Simulation summary

HSE06 predicts that monoclinic AlAsIn3Sb3 in Cm (-1.5% axial strain along [100] at fixed cross-section) has a theoretical band gap of 0.54 eV.
HSE06 predicts that rhombohedral MnSe2Zn in R-3m (remark: not the ground state; doubtful) has a theoretical band gap of 0.41 eV.
LDA predicts that orthorhombic AlAsGa4P4 in Imm2 has a volume of 20.5 Å³/atom.
PBEsol gives orthorhombic MgTi2 in Cmcm an energy of formation of 0.19 eV/atom.